{"formula": "Ru3CuAl2", "sg": "P-3m1", "case": "(10-10) surface, 10.9 Å film", "xc": "HSE12s", "N(E) within ~0.2 eV of EF [states/eV per atom]": 0.563}
{"formula": "CaZrCu2", "sg": "No. 123", "case": "Ta_{Zr}, site fraction 1/8", "xc": "HSE06 hybrid DFT", "N(E) within ~0.4 eV of EF [states/eV per atom]": 0.655}
{"formula": "alpha-Zn2SiO4", "case": "Sb_{Zn} (site 2 of 2), site fraction 1/12", "xc": "r2SCAN meta-GGA", "remark": "doubtful: differences from other cells or methods may come from unequal k-meshes, smearings or other settings", "maximum spin magnetic moment on a single atom [Bohr magnetons]": 0.159}
{"formula": "Ba3Au4Al4", "sg": "I-42m", "case": "neutral Au interstitial, 33-atom cell, from the pure elements", "xc": "PET-OMAD-S (machine-learned potential)", "formation enthalpy [eV]": 0.66}
{"formula": "BaLaTi2O5", "sg": "P4/mmm", "case": "neutral Ti-on-La antisite, 36-atom cell, from the pure elements", "xc": "DFT (PBEsol)", "formation enthalpy [eV]": 3.33}
{"formula": "ScZrSi", "sg": "No. 157", "case": "Al_{Si} (next to 6 Sc and 3 Zr), site fraction 1/18", "xc": "DFT (PBEsol)", "substitution energy [eV]": 1.78}
{"formula": "PdPtGe", "sg": "No. 129", "case": "(100) surface, film 9.6 angstroms in thickness", "xc": "HSE06 hybrid DFT", "remark": "doubtful", "N(E) within ~0.2 eV of EF [states/eV per atom]": 0.264}
{"formula": "VWMoRu", "sg": "No. 216", "case": "Vac_{Mo}⁰, 32-site supercell", "xc": "mBEEF", "N(E) within ~0.4 eV of EF [states/eV per atom]": 0.985}
{"formula": "MoRu7Co2", "sg": "Cm", "case": "neutral Ru vacancy (site 7 of 7), 30-atom cell, from the pure elements", "xc": "HSE06 hybrid DFT", "remark": "doubtful: it includes the strain energy of another functional's geometry", "formation enthalpy [eV]": 2.54}
{"formula": "Co2Cu3Al2", "sg": "R3m", "case": "(11-20) surface, 6.5 Å film", "xc": "r2SCAN meta-GGA", "theoretical bandgap energy [eV]": 0.00}
{"formula": "Mn2NiPtS4O16", "sg": "No. 12", "xc": "TASK", "maximum spin magnetic moment on a single atom [Bohr magnetons]": 4.702}
{"formula": "ordered Hf0.75Zr0.25O2", "sg": "No. 111", "xc": "r2SCAN meta-GGA", "E_f [eV atom⁻¹]": -3.74}